Simulation summary

Formula  Case  Functional  Remark  Slab LUMO energy relative to vacuum after the reaction step (any gaseous product removed) [eV]
otherwise clean GaP(110) surface  reaction AsH2* + H* → AsH* + H2(g) (elimination from an adsorbed fragment; the group's H leaves with the other site's H) at two bonded surface atoms (Ga-AsH2 and P-H), lateral cell size 1.25 nm²  r2SCAN+rVV10  its k-points omit Γ, so the gap may be too wide  -3.93